Relaxed structures from a DFT study of interstitial N at the coincidence interface of B20 CoSi(001) with O-terminated α-quartz SiO2(0001)

They can include metastable forms and reference structures, such as a clean host or a free molecule. Learned potentials proposed many of the starting structures, and made any amorphous part.

A slab (Co81O84Si116, net moment 5.2 μB), relaxed in r2SCAN with the first 53 atoms held:
281
Lattice="8.7644 0 0 -4.3822 17.5288 0 0 0 35.24" pbc="T T F"
Si 1.779 1.91 15.223
Si 1.935 6.838 15.227
Si 5.923 9.866 15.174
Si 1.665 12.05 15.224
Si -2.712 14.77 15.237
Si 5.79 0.029 15.268
Si 5.902 5.007 15.296
O 5.599 11.293 15.894
O 2.257 5.487 15.989
O 2.32 0.68 16.086
O -2.026 13.551 16.119
O 5.605 1.396 16.151
O 0.958 2.953 16.174
O -3.425 15.816 16.23
O 1.158 16.252 16.186
O 5.63 6.295 16.271
O 6.083 8.739 16.335
O 1.351 13.187 16.349
O 1.503 8 16.36
O 1.635 10.843 16.373
O 6.093 3.86 16.478
Si -2.283 12.115 17.011
Si 5.41 2.585 17.376
Si 5.689 7.503 17.513
Co 2.191 9.478 17.699
Si 1.246 11.928 17.727
Si 1.324 3.064 17.773
Si 1.353 16.142 17.834
Si -3.097 16.15 17.826
Co 2.169 0.791 17.932
Co 6.529 5.221 17.875
Co 2.159 5.287 17.875
Si 1.224 7.343 17.906
Co -2.199 9.685 18.043
Co 2.145 14.01 18.05
Co 6.538 0.801 18.093
Co -2.212 14.024 18.121
Si -0.047 0.686 18.599
Si -0.047 5.081 18.567
Si -0.059 9.455 18.641
Si 4.325 13.792 18.649
Co 3.506 2.916 18.703
Si 4.292 5.077 18.677
Si 4.324 9.534 18.676
Co -0.844 11.763 18.687
Si 4.316 0.619 18.761
Co 7.871 2.94 18.836
Co -0.959 7.318 18.767
Co 3.523 7.393 18.766
Si -0.055 13.936 18.759
Co 3.342 11.687 18.855
Co -0.933 16.084 18.909
Co 3.48 16.097 18.883
O 3.847 3.488 6.54
O -0.758 5.768 6.505
O 3.689 8.127 6.613
O -0.45 11.111 6.558
O -0.42 16.076 6.577
O 7.138 1.267 6.733
O 3.517 12.855 6.784
O 6.397 2.265 7.754
O 1.089 4.449 7.759
O 1.148 9.534 7.793
O 1.084 14.443 7.929
O 2.405 15.056 7.938
O 2.39 5.03 8.032
Si -0.182 5.534 7.995
Si 3.534 3.787 8.102
Si 3.532 8.8 8.073
O 2.456 10.098 8.08
Si -0.074 10.66 8.06
Si 3.467 13.76 8.116
Si -0.1 15.626 8.09
Si 7.651 1.364 8.269
O 4.853 14.474 8.537
O 0.302 1.999 8.614
O 4.867 9.471 8.677
O 0.432 6.817 8.754
O -1.313 9.953 8.809
O -1.334 14.922 8.85
O 2.894 2.538 8.918
O 4.761 4.422 8.935
O 7.417 4.911 8.928
O 0.469 11.819 9.041
O 0.45 16.81 9.044
O 3.005 7.644 9.077
O 7.364 0.18 9.314
O 2.986 12.824 9.346
Si -2.714 14.6 9.607
Si 1.509 2.2 9.673
Si 6.142 9.567 9.652
Si 6.117 4.529 9.798
Si 1.615 7.2 9.772
Si 1.659 12.227 10.037
Si 1.665 17.113 10.05
O 6.434 8.154 10.388
O -2.511 13.223 10.434
O 1.645 0.839 10.509
O 6.43 3.11 10.527
O 1.168 3.406 10.694
O 1.103 8.456 10.652
O -3.092 15.754 10.671
O 1.901 5.971 10.781
O 5.811 10.656 10.807
O 2.121 15.774 10.826
O 2.117 10.934 10.894
O 5.869 5.644 10.952
O 5.532 0.692 11.114
O 1.072 13.34 11.065
Si -2.839 12.092 11.52
Si -2.986 17.126 11.495
Si 1.47 4.676 11.627
Si 6.083 7.118 11.562
Si 1.505 9.65 11.635
Si 5.978 2.117 11.724
Si 1.543 14.669 11.845
O 4.728 7.603 12.308
O 4.548 12.436 12.307
O 0.099 4.946 12.447
O 0.125 10.055 12.367
O 4.404 17.288 12.36
O 4.726 2.752 12.511
O -1.698 17.086 12.469
O -1.661 12.011 12.647
O 0.268 15.276 12.613
O 7.232 1.9 12.727
O 2.688 4.419 12.653
O -1.489 7.056 12.674
O 2.614 9.191 12.708
O 2.715 14.294 12.898
Si 8.178 0.799 13.449
Si 3.837 8.405 13.372
Si -0.639 11.013 13.387
Si -0.652 16.327 13.415
Si 3.777 3.598 13.491
Si -0.54 6.012 13.469
Si 3.83 13.285 13.467
O 0.698 1.522 14.086
O 0.285 17.455 14.109
O 0.655 6.792 14.222
O 4.749 9.493 14.164
O 0.442 11.906 14.204
O 4.721 4.651 14.302
O 4.941 14.138 14.267
O -1.427 10.051 14.434
O 3.053 2.633 14.541
O 3.241 7.378 14.456
O 3.068 12.246 14.477
O -1.493 15.45 14.475
O 7.267 0.055 14.585
O 7.304 5.21 14.551
Co 1.253 2.042 20.018
Si 6.481 4.248 20.009
Si 2.148 4.278 20.014
Co 5.618 6.39 20.036
Si 2.134 8.65 20.028
Co 1.22 10.752 19.993
Co 5.623 2.053 20.078
Co 1.252 6.405 20.059
Si 6.478 8.625 20.065
Co 5.623 10.805 20.113
Si -2.286 12.989 20.098
Si 2.103 13.04 20.121
Co -3.168 15.172 20.126
Si -2.284 17.411 20.11
Si 2.138 17.417 20.133
Co 1.24 15.197 20.169
Si 3.477 2.077 20.877
Si 7.878 2.063 20.903
Si -0.893 6.439 20.861
Si 3.492 6.454 20.878
Si -0.916 10.832 20.858
Si 3.483 10.823 20.907
Co 0.024 4.194 20.966
Co 4.378 4.196 20.954
Co 0.005 8.584 20.963
Co 4.384 8.579 20.97
Co -0.009 12.953 20.999
Co 4.365 12.956 21.028
Si -0.916 15.201 20.977
Si 3.488 15.212 20.955
Co 0.007 17.346 21.048
Co 4.385 17.357 21.017
Co 2.168 0.756 22.236
Co 2.179 5.129 22.21
Co 6.569 5.114 22.185
Co -2.211 9.495 22.22
Co 2.168 9.524 22.212
Co 6.557 0.765 22.277
Si 1.313 2.887 22.291
Si 5.679 2.889 22.291
Si 5.689 7.245 22.28
Si 1.308 7.261 22.278
Si 1.28 11.646 22.3
Si 5.698 11.641 22.319
Co -2.224 13.874 22.279
Co 2.181 13.881 22.278
Si -3.091 16.02 22.343
Si 1.291 16.023 22.38
Si 4.278 0.719 23.148
Co 3.438 2.955 23.143
Si -0.065 5.091 23.09
Si 4.315 5.083 23.092
Co -0.943 7.311 23.13
Co 3.441 7.314 23.146
Si 4.329 9.444 23.093
Si -0.09 9.466 23.096
Si -0.075 0.695 23.154
Co 7.811 2.954 23.153
Co -0.939 11.674 23.17
Co 3.408 11.705 23.153
Si -0.097 13.835 23.169
Si 4.294 13.825 23.173
Co -0.975 16.086 23.21
Co 3.431 16.084 23.241
Co 1.236 2.024 24.435
Co 5.636 2.039 24.425
Co 1.255 6.396 24.423
Co 5.64 6.372 24.426
Co 1.262 10.748 24.404
Co 5.642 10.754 24.444
Si 2.131 4.253 24.492
Si 6.521 4.254 24.517
Si 2.143 8.638 24.488
Si 6.511 8.611 24.502
Si -2.232 12.979 24.55
Co -3.169 15.114 24.465
Co 1.253 15.119 24.474
Si 2.127 12.971 24.627
Si -2.301 17.369 24.592
Si 2.092 17.395 24.59
Si 3.505 10.754 25.204
Si 3.494 2.11 25.298
Si 7.881 2.09 25.318
Co 0.007 4.231 25.33
Co 4.389 4.231 25.34
Si 3.518 6.437 25.312
Si -0.862 6.451 25.316
Co -0.024 8.606 25.29
Co 4.375 8.556 25.328
Co -0.094 17.436 25.317
Si -0.81 10.835 25.406
Co 4.376 12.873 25.418
Co -0.021 12.959 25.359
Si -0.89 15.249 25.425
Si 3.479 15.239 25.431
Co 4.327 17.395 25.396
Co 2.199 0.84 26.639
Co 2.176 5.159 26.597
Co 6.577 5.168 26.608
Si 1.326 7.409 26.637
Co -2.219 9.498 26.62
Co 2.278 9.588 26.648
Co 6.581 0.848 26.657
Co -2.145 13.787 26.686
Co 1.343 16.171 26.694
Co 2.341 13.839 26.801
Co -3.08 16.021 26.788
Si 1.286 2.947 26.863
Si 5.676 2.974 26.929
Si 5.674 7.242 26.898
Si 5.774 11.638 26.928
Co 0.953 11.605 27.101
Co 7.865 2.978 27.45
Si 3.293 11.777 27.422
Si 0.05 13.895 27.444
Si 4.386 0.839 27.471
Co 3.486 3.003 27.458
Si 4.334 5.145 27.521
Co -0.827 7.346 27.488
Co 3.413 7.284 27.492
Si 4.409 9.337 27.519
Si -0.07 9.504 27.488
Si 4.535 14.014 27.5
Si -0.012 0.845 27.598
Si -0.073 5.068 27.579
Co 3.471 16.124 27.636
Co -0.809 16.186 27.628
Si 1.535 6.386 28.735
Si 1.525 15.251 28.745
Si -2.62 17.215 28.714

A slab (Co81O84Si116, net moment 15.9 μB), relaxed in r2SCAN with the first 53 atoms held:
281
Lattice="8.7644 0 0 -4.3822 17.5288 0 0 0 35.24" pbc="T T F"
Si 1.779 1.91 15.223
Si 1.935 6.838 15.227
Si 5.923 9.866 15.174
Si 1.665 12.05 15.224
Si -2.712 14.77 15.237
Si 5.79 0.029 15.268
Si 5.902 5.007 15.296
O 5.599 11.293 15.894
O 2.257 5.487 15.989
O 2.32 0.68 16.086
O -2.026 13.551 16.119
O 5.605 1.396 16.151
O 0.958 2.953 16.174
O -3.425 15.816 16.23
O 1.158 16.252 16.186
O 5.63 6.295 16.271
O 6.083 8.739 16.335
O 1.351 13.187 16.349
O 1.503 8 16.36
O 1.635 10.843 16.373
O 6.093 3.86 16.478
Si -2.283 12.115 17.011
Si 5.41 2.585 17.376
Si 5.689 7.503 17.513
Co 2.191 9.478 17.699
Si 1.246 11.928 17.727
Si 1.324 3.064 17.773
Si 1.353 16.142 17.834
Si -3.097 16.15 17.826
Co 2.169 0.791 17.932
Co 6.529 5.221 17.875
Co 2.159 5.287 17.875
Si 1.224 7.343 17.906
Co -2.199 9.685 18.043
Co 2.145 14.01 18.05
Co 6.538 0.801 18.093
Co -2.212 14.024 18.121
Si -0.047 0.686 18.599
Si -0.047 5.081 18.567
Si -0.059 9.455 18.641
Si 4.325 13.792 18.649
Co 3.506 2.916 18.703
Si 4.292 5.077 18.677
Si 4.324 9.534 18.676
Co -0.844 11.763 18.687
Si 4.316 0.619 18.761
Co 7.871 2.94 18.836
Co -0.959 7.318 18.767
Co 3.523 7.393 18.766
Si -0.055 13.936 18.759
Co 3.342 11.687 18.855
Co -0.933 16.084 18.909
Co 3.48 16.097 18.883
O 3.846 3.489 6.538
O -0.759 5.77 6.504
O 3.691 8.127 6.61
O -0.449 11.113 6.557
O -0.418 16.075 6.574
O 7.139 1.267 6.732
O 3.516 12.849 6.784
O 6.397 2.264 7.753
O 1.088 4.45 7.753
O 1.149 9.533 7.79
O 1.085 14.441 7.928
O 2.406 15.054 7.935
O 2.389 5.029 8.034
Si -0.182 5.533 7.993
Si 3.533 3.786 8.1
Si 3.532 8.799 8.071
O 2.456 10.097 8.08
Si -0.073 10.658 8.058
Si 3.467 13.757 8.114
Si -0.099 15.624 8.087
Si 7.65 1.363 8.268
O 4.854 14.47 8.534
O 0.3 2 8.615
O 4.867 9.468 8.676
O 0.431 6.815 8.756
O -1.313 9.95 8.805
O -1.334 14.918 8.845
O 2.894 2.535 8.914
O 4.76 4.42 8.934
O 7.417 4.909 8.926
O 0.468 11.816 9.041
O 0.449 16.807 9.043
O 3.004 7.641 9.073
O 7.362 0.18 9.313
O 2.985 12.824 9.346
Si 6.143 9.566 9.649
Si -2.714 14.6 9.604
Si 1.509 2.202 9.672
Si 6.116 4.528 9.796
Si 1.615 7.2 9.771
Si 1.659 12.227 10.037
Si 1.664 17.111 10.049
O 6.435 8.156 10.389
O -2.512 13.228 10.438
O 1.644 0.845 10.515
O 6.43 3.109 10.527
O 1.104 8.46 10.647
O 1.17 3.413 10.688
O -3.092 15.76 10.661
O 1.901 5.976 10.785
O 5.813 10.659 10.802
O 2.121 15.774 10.826
O 5.869 5.643 10.949
O 2.118 10.937 10.897
O 5.53 0.692 11.113
O 1.07 13.341 11.063
Si -2.837 12.092 11.52
Si -2.984 17.127 11.494
Si 1.472 4.678 11.626
Si 6.084 7.117 11.562
Si 1.506 9.651 11.634
Si 5.979 2.116 11.723
Si 1.544 14.668 11.845
O 4.731 7.6 12.309
O 4.551 12.431 12.309
O 0.102 4.944 12.449
O 0.127 10.051 12.37
O 4.407 17.284 12.362
O 4.73 2.75 12.513
O -1.696 17.082 12.466
O -1.658 12.01 12.645
O 0.271 15.274 12.617
O 7.235 1.897 12.723
O 2.691 4.418 12.65
O -1.487 7.054 12.672
O 2.616 9.188 12.705
O 2.718 14.291 12.895
Si 8.18 0.797 13.449
Si 3.838 8.403 13.372
Si -0.638 11.012 13.387
Si -0.65 16.326 13.415
Si 3.779 3.597 13.49
Si -0.539 6.011 13.469
Si 3.831 13.284 13.467
O 0.698 1.522 14.086
O 0.285 17.456 14.109
O 0.654 6.791 14.224
O 4.75 9.492 14.164
O 0.442 11.905 14.204
O 4.721 4.652 14.303
O 4.941 14.138 14.266
O -1.427 10.051 14.434
O 3.053 2.634 14.54
O 3.241 7.377 14.455
O 3.068 12.246 14.478
O -1.493 15.451 14.476
O 7.267 0.055 14.585
O 7.304 5.209 14.552
Co 1.254 2.034 20.015
Si 6.487 4.247 20.01
Si 2.151 4.278 20.014
Co 1.269 6.408 20.049
Co 5.631 6.394 20.024
Si 2.133 8.654 20.036
Co 1.228 10.761 19.985
Co 5.628 2.049 20.083
Si 6.497 8.632 20.07
Co 5.623 10.806 20.116
Si -2.288 12.994 20.103
Si 2.103 13.034 20.12
Co -3.168 15.182 20.129
Si -2.283 17.408 20.119
Si 2.127 17.408 20.13
Co 1.235 15.185 20.178
Si -0.904 10.824 20.849
Si 3.481 2.067 20.878
Si 7.881 2.064 20.901
Co 4.385 4.193 20.941
Si -0.874 6.446 20.858
Si 3.499 6.449 20.866
Si 3.476 10.821 20.908
Co 0.028 4.188 20.955
Co 0.003 8.595 20.959
Co 4.396 8.581 20.972
Co 0 12.947 21.018
Co 4.349 12.952 21.041
Si -0.918 15.203 20.984
Si 3.482 15.204 20.956
Co 0.008 17.342 21.049
Co 4.374 17.346 21.042
Co 2.164 0.752 22.248
Co 2.196 5.123 22.208
Co 6.582 5.116 22.175
Co -2.204 9.519 22.235
Co 2.195 9.518 22.242
Co 6.569 0.757 22.27
Si 1.321 2.881 22.278
Si 5.685 2.885 22.287
Si 5.707 7.246 22.263
Si 1.321 7.263 22.254
Si 1.291 11.627 22.3
Si 5.697 11.647 22.316
Co -2.219 13.871 22.287
Co 2.178 13.88 22.296
Si -3.08 16.022 22.36
Si 1.272 16.02 22.398
Co 3.456 2.933 23.131
Co 7.816 2.951 23.146
Si -0.051 5.086 23.071
Si 4.329 5.072 23.075
Co -0.927 7.312 23.127
Co 3.455 7.303 23.126
Si -0.067 9.445 23.099
Si 4.329 9.437 23.1
Si -0.07 0.7 23.164
Si 4.271 0.699 23.167
Co -0.938 11.665 23.208
Co 3.413 11.713 23.192
Si -0.093 13.831 23.182
Si 4.301 13.838 23.182
Co -0.962 16.063 23.246
Co 3.391 16.09 23.229
Co 1.256 2.037 24.434
Co 5.641 2.026 24.423
Si 2.144 4.244 24.438
Co 1.265 6.388 24.384
Co 5.656 6.377 24.397
Co 1.265 10.734 24.419
Co 5.629 10.743 24.441
Si 6.543 4.264 24.492
Si 2.154 8.594 24.506
Si 6.54 8.607 24.499
Si -2.261 12.992 24.527
Co -3.165 15.13 24.475
Co 1.234 15.11 24.529
Si 2.115 12.962 24.65
Si -2.296 17.376 24.607
Si 2.083 17.39 24.629
Si 3.494 2.132 25.312
Si 7.904 2.109 25.313
Co 0.028 4.242 25.317
Co 4.415 4.228 25.313
Si 3.533 6.439 25.277
Si -0.827 6.464 25.299
Co 4.395 8.54 25.302
Co 0.034 8.597 25.332
Si 3.479 10.734 25.256
Si -0.802 10.797 25.38
Co -0.051 12.935 25.401
Co 4.384 12.853 25.394
Si 3.507 15.286 25.421
Co -0.108 17.43 25.364
Co 4.33 17.44 25.369
Si -0.917 15.188 25.472
Co 2.173 5.167 26.493
Co 6.618 5.178 26.576
Co -2.208 9.494 26.614
Co 2.284 9.462 26.65
Co 2.228 0.882 26.678
Co 6.579 0.908 26.656
Co -2.249 13.715 26.664
Co 2.384 13.865 26.745
Si 5.695 7.253 26.835
Co -2.957 16.137 26.834
Si 1.295 2.967 26.874
Si 5.709 3.028 26.89
Si 1.298 7.294 26.914
Si 5.61 11.547 26.877
Co 1.267 16.243 26.89
Co 1.07 11.556 27.117
Co -0.88 7.382 27.443
Si -0.008 0.845 27.5
Si 4.441 0.991 27.499
Co 7.9 3.04 27.453
Co 3.467 3.13 27.506
Si 4.484 5.166 27.455
Co 3.465 7.193 27.461
Si 4.402 9.254 27.531
Si 0.01 9.515 27.505
Si 3.282 11.822 27.499
Co 0.143 14.237 27.541
Si 4.516 14.152 27.477
Si -0.006 5.178 27.572
Co 3.561 16.216 27.571
Si -0.957 12.195 27.665
Si -0.921 16.354 27.707
Si 1.985 15.063 28.722
Si 2.505 5.383 28.769

A slab (Co81NO84Si116, net moment 17.4 μB), relaxed in r2SCAN with the first 53 atoms held:
282
Lattice="8.7644 0 0 -4.3822 17.5288 0 0 0 35.24" pbc="T T F"
Si 1.779 1.91 15.223
Si 1.935 6.838 15.227
Si 5.923 9.866 15.174
Si 1.665 12.05 15.224
Si -2.712 14.77 15.237
Si 5.79 0.029 15.268
Si 5.902 5.007 15.296
O 5.599 11.293 15.894
O 2.257 5.487 15.989
O 2.32 0.68 16.086
O -2.026 13.551 16.119
O 5.605 1.396 16.151
O 0.958 2.953 16.174
O -3.425 15.816 16.23
O 1.158 16.252 16.186
O 5.63 6.295 16.271
O 6.083 8.739 16.335
O 1.351 13.187 16.349
O 1.503 8 16.36
O 1.635 10.843 16.373
O 6.093 3.86 16.478
Si -2.283 12.115 17.011
Si 5.41 2.585 17.376
Si 5.689 7.503 17.513
Co 2.191 9.478 17.699
Si 1.246 11.928 17.727
Si 1.324 3.064 17.773
Si 1.353 16.142 17.834
Si -3.097 16.15 17.826
Co 2.169 0.791 17.932
Co 6.529 5.221 17.875
Co 2.159 5.287 17.875
Si 1.224 7.343 17.906
Co -2.199 9.685 18.043
Co 2.145 14.01 18.05
Co 6.538 0.801 18.093
Co -2.212 14.024 18.121
Si -0.047 0.686 18.599
Si -0.047 5.081 18.567
Si -0.059 9.455 18.641
Si 4.325 13.792 18.649
Co 3.506 2.916 18.703
Si 4.292 5.077 18.677
Si 4.324 9.534 18.676
Co -0.844 11.763 18.687
Si 4.316 0.619 18.761
Co 7.871 2.94 18.836
Co -0.959 7.318 18.767
Co 3.523 7.393 18.766
Si -0.055 13.936 18.759
Co 3.342 11.687 18.855
Co -0.933 16.084 18.909
Co 3.48 16.097 18.883
O 3.842 3.491 6.536
O -0.763 5.768 6.503
O 3.689 8.118 6.612
O -0.449 11.118 6.561
O -0.39 16.168 6.605
O 7.131 1.284 6.724
O 3.474 12.95 6.711
O 6.385 2.271 7.752
O 1.08 4.445 7.753
O 1.141 9.524 7.781
O 2.357 15.03 7.895
O 2.381 5.023 8.037
Si -0.189 5.53 7.994
O 1.041 14.418 8.017
Si 3.525 3.78 8.1
Si 3.525 8.789 8.072
O 2.448 10.085 8.077
Si -0.08 10.649 8.06
Si 3.443 13.761 8.104
Si -0.116 15.636 8.099
Si 7.636 1.364 8.262
O 4.83 14.461 8.539
O 0.286 1.996 8.62
O 4.855 9.466 8.68
O 0.424 6.81 8.758
O -1.325 9.938 8.794
O -1.36 14.912 8.826
O 2.884 2.527 8.907
O 4.751 4.412 8.938
O 7.408 4.907 8.923
O 2.999 7.631 9.075
O 0.458 11.795 9.057
O 0.417 16.816 9.071
O 7.342 0.172 9.295
O 2.978 12.816 9.332
Si 6.136 9.559 9.648
Si -2.729 14.594 9.6
Si 1.501 2.196 9.67
Si 6.11 4.523 9.796
Si 1.608 7.197 9.773
Si 1.657 12.222 10.036
Si 1.653 17.112 10.053
O 6.428 8.147 10.384
O -2.52 13.221 10.431
O 1.638 0.839 10.512
O 6.428 3.104 10.526
O 1.099 8.462 10.642
O 1.169 3.409 10.686
O -3.099 15.753 10.662
O 1.891 5.976 10.791
O 5.814 10.652 10.803
O 2.117 15.767 10.814
O 2.127 10.934 10.897
O 5.864 5.636 10.951
O 5.539 0.688 11.128
O 1.072 13.333 11.066
Si -2.837 12.088 11.517
Si -2.987 17.12 11.492
Si 1.471 4.672 11.627
Si 6.085 7.11 11.561
Si 1.509 9.65 11.632
Si 5.984 2.116 11.729
Si 1.546 14.664 11.84
O 4.737 7.593 12.317
O 4.553 12.427 12.311
O 0.134 10.052 12.372
O 4.406 17.28 12.363
O 4.736 2.749 12.52
O 0.104 4.931 12.457
O -1.695 17.077 12.461
O 2.695 4.413 12.645
O -1.655 12.008 12.639
O 0.276 15.274 12.616
O 7.243 1.902 12.726
O -1.479 7.048 12.662
O 2.62 9.18 12.698
O 2.723 14.292 12.889
Si 8.182 0.796 13.449
Si 3.841 8.4 13.373
Si -0.637 11.012 13.386
Si -0.649 16.324 13.413
Si 3.78 3.596 13.492
Si -0.536 6.006 13.468
Si 3.833 13.283 13.465
O 0.702 1.518 14.086
O 0.283 17.454 14.11
O 0.656 6.79 14.221
O 4.749 9.493 14.164
O 0.44 11.907 14.206
O 4.72 4.654 14.304
O 4.941 14.137 14.267
O -1.428 10.051 14.431
O 3.053 2.634 14.542
O 3.242 7.379 14.458
O 3.067 12.247 14.476
O -1.493 15.45 14.474
O 7.266 0.055 14.584
O 7.303 5.211 14.552
Co 1.251 2.03 20.026
Si 6.476 4.247 20.008
Si 2.148 4.276 20.018
Co 5.62 6.395 20.034
Si 2.137 8.649 20.028
Co 1.222 10.752 19.992
Co 5.621 2.048 20.089
Co 1.255 6.404 20.055
Si 6.48 8.626 20.068
Co 5.623 10.806 20.116
Si -2.289 12.989 20.094
Si 2.108 13.037 20.114
Co -3.168 15.183 20.119
Si -2.278 17.414 20.116
Si 2.131 17.415 20.129
Co 1.238 15.192 20.169
Si 3.478 2.076 20.887
Si 7.874 2.071 20.906
Co 4.376 4.192 20.947
Si -0.892 6.437 20.859
Si 3.492 6.446 20.876
Si -0.914 10.829 20.859
Si 3.486 10.825 20.914
Si 3.488 15.206 20.945
Co 0.025 4.189 20.964
Co 0.009 8.585 20.965
Co 4.383 8.582 20.976
Co 0.009 12.947 20.999
Co 4.357 12.95 21.034
Si -0.915 15.204 20.969
Co 4.377 17.36 21.035
Co 0.006 17.353 21.051
Co 2.177 5.114 22.215
Co 6.566 5.112 22.182
Co -2.212 9.497 22.225
Co 2.18 9.522 22.213
Co 2.171 0.759 22.253
Co 6.569 0.758 22.274
Si 1.304 2.88 22.308
Si 5.668 2.889 22.298
Si 1.31 7.248 22.267
Si 5.694 7.249 22.275
Si 1.291 11.634 22.311
Si 5.695 11.638 22.329
Co -2.221 13.877 22.262
Co 2.187 13.887 22.283
Si -3.088 16.026 22.336
Si 1.291 16.03 22.377
Si -0.073 5.084 23.085
Si 4.311 5.07 23.088
Co -0.939 7.314 23.127
Co 3.451 7.301 23.128
Si 4.328 9.448 23.12
Si -0.088 9.467 23.093
Si -0.083 13.842 23.137
Si -0.077 0.696 23.175
Si 4.275 0.691 23.195
Co 3.435 2.929 23.172
Co 7.799 2.954 23.152
Co -0.933 11.676 23.168
Co 3.411 11.711 23.198
Si 4.318 13.835 23.166
Co -0.968 16.106 23.19
Co 3.413 16.077 23.2
Co 5.601 2.025 24.419
Co 1.246 6.38 24.405
Co 5.636 6.376 24.409
Si 2.156 8.608 24.436
Co 1.279 10.726 24.419
Co 1.243 2.017 24.466
Si 2.119 4.237 24.495
Si 6.508 4.258 24.521
Si 6.521 8.614 24.506
Co 5.639 10.757 24.465
Si -2.254 12.996 24.523
Co 1.295 15.114 24.484
Co -3.143 15.16 24.464
Si -2.283 17.378 24.639
Si 2.09 17.372 24.634
Si 2.122 12.956 24.668
Si -0.898 15.168 25.234
Si 3.466 2.072 25.345
Si 7.865 2.098 25.295
Co -0.009 4.233 25.332
Co 4.372 4.231 25.33
Si 3.523 6.443 25.306
Si -0.87 6.459 25.307
Co 4.396 8.544 25.337
Co 0.001 8.608 25.29
Si 3.515 10.818 25.349
Co -0.074 13.022 25.317
Si -0.797 10.846 25.394
Co 4.408 12.937 25.393
Si 3.56 15.155 25.379
Co 4.3 17.393 25.355
Co -0.057 17.355 25.466
Co 2.237 9.449 26.544
Co 2.168 5.165 26.575
Co 6.559 5.205 26.61
Si 1.312 7.338 26.61
Co -2.163 9.498 26.609
Co 2.155 0.775 26.746
Co 6.479 0.989 26.655
Co -2.271 13.91 26.671
Co 2.319 13.785 26.829
Co 2.312 16.279 26.833
Si 1.252 2.956 26.897
Si 5.669 7.298 26.939
Co 1.153 11.54 26.867
Si 5.739 11.581 26.905
Si 5.63 3.089 26.984
Co 0.06 14.813 27.242
Si -0.113 0.825 27.434
Co 7.838 3.001 27.447
Co -3.863 16.016 27.39
Si -1.592 16.225 27.391
Si 4.364 0.978 27.487
Co 3.426 3.051 27.453
Si 4.307 5.181 27.517
Co 3.413 7.309 27.489
Co -0.828 7.351 27.493
Si 4.378 9.424 27.525
Si -0.018 9.497 27.526
Co 3.506 11.56 27.497
Si -0.078 5.084 27.584
Si -0.611 12.706 27.561
Si 4.475 13.624 27.62
N 1.611 15.09 28.098
Si 1.56 6.384 28.738
Si 1.986 10.379 28.732
Si 3.123 15.293 28.895
